Calculated properties

Formula & Space group & Case & Theory & Remark & Result & observed \\
\hline
Y2HfIrSi2 & P-4m2 & - & DFT (PBEsol) & - & volume per atom 19.7 Å³/atom & - \\
In4GaAl2P7 & Imm2 & Se substituting for P (site 3 of 7), 1 in 14 & MACE-MPA-0 (machine-learned potential) & - & ΔE_sub -0.18 eV & - \\
monoclinic chromium diarsenide (CrAs2) & C2/m & (1 0 0) face, 7.6 Å thick layer & r2SCAN meta-GGA & - & N(E) within ~0.2 eV of EF 0.580 states/eV per atom; spin polarisation near the Fermi level 14.68 %; largest atomic spin magnetic moment 2.608 μ_B & - \\
Mg2Y3Sc & P4/mmm & neutral Y-on-Sc antisite, 54-atom cell, from the pure elements & SevenNet-0 (machine-learned potential) & - & defect formation energy 0.00 eV & - \\
tetragonal Sr2Au4Al3Ge & P-4m2 & neutral vacant Al site (VAl) (4-fold site), simulation box of 40 atoms & DFT (PBEsol) & - & N(E) within ~0.4 eV of EF 0.417 states/eV per atom & - \\
orthorhombic MoFe2B4(0 0 1) & Immm & 6.3 Å thick layer & DFT (PBEsol) & - & work function 4.65 eV & - \\
Mg2InN & R-3m & (11-20) surface, 4.8 Å film & TM & - & work function 4.11 eV & - \\
SrCuCo2F8 & Cmmm & (010) surface, 10.8 Å film & DFT (PBEsol) & doubtful: the cell isn't fully relaxed & work function 5.52 eV & - \\
tetragonal Mn2Pd7Sn3 & I4/mmm & - & r2SCAN+rVV10 & - & N(E) within ~0.4 eV of EF 0.391 states/eV per atom; spin polarisation near the Fermi level -5.95 %; largest atomic spin magnetic moment 4.261 μ_B & - \\
Y5RuIr4 & P4/mmm & (110) surface, 7.2 Å film & HSE06 hybrid DFT & - & calculated band gap 0.00 eV & - \\
tetragonal CsRbBr2F2(1 0 0) & I4mm & 6.2 Å thick layer & r2SCAN meta-GGA & - & calculated band gap 1.07 eV & - \\
rhombohedral magnesium telluride (MgTe) & R-3m & sheet, number of layers: 1 & rVV10 & - & ionisation energy 6.03 eV & - \\
tetragonal Pb2HfRuO6 & I4/m & - & DFT (PBEsol) & - & lowest Γ-point phonon frequency excluding acoustic modes (imaginary reported as negative) -60.31 cm⁻¹ & - \\
Pb4SnS3Se2 & Imm2 & (100) surface, 8.4 Å film & DFT (PBEsol) & - & electron affinity 3.70 eV & - \\
monoclinic ZrNbNO3(1 0 0) & P2_1 & 14.9 Å thick layer & OFR2 & - & electron affinity 4.07 eV & - \\
Au3Cu & Pm-3m & Rh substituting for Cu, 1 in 8 & HSE06 hybrid DFT & - & N(E) within ~0.4 eV of EF 0.270 states/eV per atom & - \\
IrIn3 & Pnma & - & DFT (PBEsol) & - & formation energy from the elements -0.18 eV atom⁻¹ & - \\
triclinic Pd3Bi2MnO8 & P-1 & Pb atom occupying a Bi lattice site (PbBi), site fraction 1/4 & PBEsol+DMFT & - & largest long-lived d-shell local moment in the paramagnetic state 2.945 μ_B; max. d-shell μ_inst 3.130 μ_B & - \\
orthorhombic InAl2Sb3(0 1 0) & Imm2 & 20.0 Å thick layer & r2SCAN meta-GGA & - & surface formation energy 0.64 J m-2 & - \\
hexagonal IrCo6 & P-6m2 & Fe atom occupying an Ir lattice site (FeIr), x_Fe = 25% & DFT (PBEsol) & - & a-axis length 2.524 Å; c 27.95 Å; average bond length at the dopant site (12 nearest neighbors) 2.512 Å; relative variation of the volume per atom -1.203 % & - \\
monoclinic TaSnSe4 & C2/m & sheet, 2-layer-thick film & DFT-LDA & - & calculated band gap 0.00 eV & - \\
trigonal In5GaAs4Sb2 & P3m1 & Ge atom occupying an As lattice site (GeAs) (site 1 of 4), site fraction 1/12 & HSE06 hybrid DFT & doubtful: it includes the strain energy of another functional's geometry & ΔE_sub 1.35 eV & - \\
orthorhombic Zr3Rh2PdAlIn2 & Amm2 & - & r2SCAN meta-GGA & - & formation energy from the elements -0.81 eV atom⁻¹ & - \\
Ag2ZnSiS4 & Pmn21 & - & DD-r2SCANH & - & calculated largest Eg near the Fermi energy 2.998 eV; calculated E_LUMO − E_HOMO 2.998 eV & Ag2ZnSiS4 (monoclinic, Pc): band gap = 3.28 eV (direct) \\
orthorhombic Ca2CdSbBi(1 0 0) & Cmc2_1 & 7.0 Å thick layer & DFT (PBEsol) & - & ionisation energy 4.08 eV & - \\
monoclinic NbMo2Se4Te2 & Cm & sheet, 2-layer-thick film & r2SCAN+D3(BJ) & - & cleavage energy Ecl 0.46 J m-2 & - \\
monoclinic barium metatitanate (BaTiO3) & C2/c & (0 0 1) face, 11.9 Å thick layer & HSE06 hybrid DFT & - & ionisation energy 6.49 eV & - \\
monoclinic AgIBr2 & C2/m & - & HSE06 hybrid DFT & - & formation energy from the elements -0.34 eV atom⁻¹ & - \\
rhombohedral BaCu4As2 & R-3m & - & MS-PBEl & - & N(E) within ~0.2 eV of EF 0.284 states/eV per atom & - \\
hexagonal Ni7Cu2 & P-62m & - & DFT (PBEsol) & without LO-TO splitting & maximum zone-center phonon frequency (no LO-TO splitting) 301 cm⁻¹ & - \\
hexagonal Gd2O3 & P-3m1 & - & HSE06 hybrid DFT & - & largest atomic spin magnetic moment 6.916 μ_B & - \\
RuNiAl2 & P4/mmm & - & r2SCAN meta-GGA & - & a-axis length 4.073 Å; c 3.013 Å; density 7.102 g/cm3; average distance from each atom to its closest neighbor 2.533 Å; mean Ni–neighbor distance (8 nearest neighbors) 2.533 Å & - \\